Computed values

With DFT (r2SCAN), we obtain for tetragonal Cs5HF4 (I4/m) a cell volume per atom of 27.9 Å3/atom.
Calculations on neutral vanadium on the aluminum site (14-fold site) in monoclinic V2Al3 (C2/m) (30-atom cell, V-rich growth conditions) with hybrid DFT (HSE06) (remark: doubtful: it includes the strain energy of another functional's geometry) yield a formation energy of 0.31 eV.
With rVV10, we obtain for a sheet of ZrSnS2Te2 (Pm) (3 layers) (remark: doubtful) an energy of cleavage of 0.37 J m⁻².
With PET-MAD-S 1.6 (machine-learned potential), we obtain for triclinic Cd4At7Cl (P1) an E_f of -0.78 eV atom⁻¹.